DFT results

- wurtzite GaN (P63mc, No. 186), Cd_Ga-Sn_Ga, charge +1, spin 1/2, about Cs symmetry, nucleus: Ga with 4 N at 1.93 to 1.95 Å, 1.95 Å from the atom with the most spin, mean of 2 alike: HSE (remark: the isotropic part lacks core polarization) isotropic ⁶⁹Ga hyperfine coupling a -88.6 MHz, axial ⁶⁹Ga hyperfine coupling b (A∥ = a + 2b) 1.39 MHz
- monoclinic Ga2O3, Li_Ga-v_O, charge +2, spin 1, on the Ga site with 4 O at a mean 1.84 Å and the O site with 3 Ga at a mean 1.91 Å, about Cs symmetry, nucleus: Ga with 6 O at 1.94 to 2.12 Å, 3.45 Å from the atom with the most spin, mean of 2 alike: HSE (remark: the isotropic part lacks core polarization) isotropic ⁶⁹Ga hyperfine coupling a -6.19 MHz, axial ⁶⁹Ga hyperfine coupling b (A∥ = a + 2b) 0.22 MHz